With AM05, we obtain for KSbS2 in C2/c (remark: doubtful: it includes the strain energy of another functional's geometry) an E_f of -0.70 eV/atom.

With PET-OMat-S+D3(BJ) (machine-learned potential), we obtain for Cd₇S₂Se₂Te₃ in R3m an E_f of -0.47 eV/atom.

Calculations on HfZrPt2S8 in C2/m with PET-OMat-S+D3(BJ) (machine-learned potential) yield an E_f of -1.08 eV/atom.

With PET-OMat-S (machine-learned potential), we obtain for AlB₃N₃P in R3m an E_f of -0.66 eV/atom.

Calculations on Zn₂ZrO₄ in C2/m with DFT-PBEsol yield an E_f of -2.28 eV/atom.

Calculations on KZnSb in F-43m with PET-OMat-S (machine-learned potential) yield an E_f of -0.14 eV/atom.

Calculations on SnSi₃CGe₃ in Pmm2 with DFT (LDA) yield an E_f of 0.19 eV/atom.

Calculations on HfNF in R3̄m with DFT-PBEsol yield an E_f of -2.57 eV/atom.